Calculated properties

With PBE+D3, we obtain for the trigonal ordered In0.5Ga0.5As0.5Sb0.5(11-20) surface (space group P3m1, #156) (6.6 Å thin film) (remark: doubtful: it includes the strain energy of another functional's geometry) a surface energy γ of 0.45 J/m^2.
Calculations on the rutile MnF2(001) surface (space group P42/mnm, #136) (9.9 Å thin film) with PBEsol+U (remark: not the ground state) yield a surface energy γ of 0.84 J/m^2.
With PET-OMat-S (machine-learned potential), we obtain for the lacunar spinel GaNb4Se8(001) surface (15.5 Å thin film) a surface energy γ of 0.26 J/m^2.
In the lab, InAs (F-43m) shows a surface energy of 0.43 J/m² (single crystal, (110) face, indentation). With MACE-MPA-0+D3(BJ) (machine-learned potential), we obtain for the (11-20) surface of wurtzite InAs (space group P63mc) (4.4 Å film) a surface energy γ of 0.58 J/m^2.
With PW91, we obtain for the beta-LiAsSe2(010) surface (13.5 Å thin film) (remark: doubtful: it includes the strain energy of another functional's geometry) a surface energy γ of 0.18 J/m^2.
Calculations on the wurtzite AlN(11-20) surface (space group P63mc, #186) (6.3 Å thin film) with PET-OMat-S (machine-learned potential) yield a surface energy γ of 2.23 J/m^2.
Calculations on the scheelite-type ZrSiO4(001) surface (13.3 Å thin film) with rigid-ion Morse (force field) yield a surface energy γ of 1.73 J/m^2.
Calculations on the Th2S3-type Ti2O3(001) surface (12.3 Å thin film) with PBE yield a surface energy γ of 1.76 J/m^2.
In experiments on KCl (Fm-3m), the surface energy is 0.11 J/m² (298 K). With PBEsol, we obtain for the rock-salt KCl(110) surface (8.8 Å thin film) a surface energy γ of 0.27 J/m^2.
Calculations on the hexagonal RhCo(11-20) surface (space group P-6m2, #187) (3.9 Å thin film) with SevenNet-l3i5 (machine-learned potential) yield a surface energy γ of 2.20 J/m^2.
Calculations on the monoclinic ordered Zr0.5Ti0.5O2(110) surface (space group C2/m, #12) (3.7 Å thin film) with r²SCAN+D3(BJ) (remark: doubtful: it includes the strain energy of another functional's geometry) yield a surface energy γ of 0.88 J/m^2.
With PET-OMat-S (machine-learned potential), we obtain for the monoclinic ordered Hf0.5Zr0.5O2(001) surface (space group P21/c, #14) (10.8 Å thin film) a surface energy γ of 1.29 J/m^2.
Calculations on the zinc-blende CdTe(110) surface (6.8 Å thin film) with LDA yield a surface energy γ of 0.37 J/m^2.
Calculations on the (11-20) surface of AgAl (space group P-6m2) (8.8 Å film) with r2SCAN (remark: doubtful: it includes the strain energy of another functional's geometry) yield a surface energy γ of 0.98 J/m^2.
With PET-OMat-S (machine-learned potential), we obtain for the monoclinic RbBSe3(001) surface (space group P21/c, #14) (8.9 Å thin film) a surface energy γ of 0.16 J/m^2.
Calculations on the rock-salt CsI(001) surface (15.6 Å thin film) with r2SCAN yield a surface energy γ of 0.08 J/m^2.
Calculations on the cubic MnS(001) surface (space group Fm-3m, #225) (12.4 Å thin film) with PBEsol (remark: not the ground state; doubtful: the reference from which the result counts may be unsound) yield a surface energy γ of 0.46 J/m^2.
Calculations on the (11-20) surface of Zn2STe (space group R3m) (4.1 Å film) with PBE+D3 (remark: doubtful: it includes the strain energy of another functional's geometry) yield a surface energy γ of 0.43 J/m^2.
With PBEsol, we obtain for a (100) slab of argutite (GeO2) (4.4 Å thin film) a surface energy γ of 1.07 J/m^2.
With PBEsol, we obtain for the (110) surface of cubic BAs (space group F-43m) (6.8 Å film) a surface energy γ of 1.68 J/m^2.
With PBE, we obtain for the rhombohedral NiZnSe2(11-20) surface (space group R-3m, #166) (3.6 Å thin film) a surface energy γ of 0.31 J/m^2.
Calculations on the C14 Be2Cr(10-10) surface (10.9 Å thin film) with LDA (remark: doubtful: it includes the strain energy of another functional's geometry) yield a surface energy γ of 3.68 J/m^2.
Calculations on the L10 PtFe(110) surface (space group P4/mmm, #123) (5.7 Å thin film) with PBEsol yield a surface energy γ of 2.53 J/m^2.
With r2SCAN, we obtain for the rhombohedral BAlAsSb(11-20) surface (space group R3m, #160) (5.8 Å thin film) (remark: doubtful: it includes the strain energy of another functional's geometry) a surface energy γ of 0.93 J/m^2.